Calculated properties

Within PBEsol, Ti₄NiP [#124] (+1.5% (100) biaxial strain, out-of-plane dimension fixed) is found to have a mean NN distance of 2.534 Å, a shortest Ni–X distance (X in the first shell) of 2.479 Å and a first-shell Ni bond distance (max.) of 2.578 Å. Within PBEsol, Sc₂InGaO₆ [#146] (under uniaxial strain of +2.4% in the [112̄0] direction, other dimensions fixed) is found to have a mean NN distance of 2.031 Å, a shortest In–X distance (X in the first shell) of 2.140 Å and a first-shell In bond distance (max.) of 2.294 Å. A two-dimensional crystal of Cu₂MnBr₆ (in-plane ε_xx = ε_yy = +3%) was studied in PBE, where its mean NN distance equals 2.380 Å, its vertical height h between the lowest and highest atoms equals 2.962 Å, its shortest Br–X distance (X in the first shell) equals 2.362 Å and its first-shell Br bond distance (max.) equals 2.524 Å. SnGeSeS₃ [#1] (under uniaxial strain of -1.5% in the [001] direction, other dimensions fixed) was studied in PBEsol, where its mean NN distance equals 2.284 Å, its shortest Sn–X distance (X in the first shell) equals 2.419 Å and its first-shell Sn bond distance (max.) equals 2.537 Å.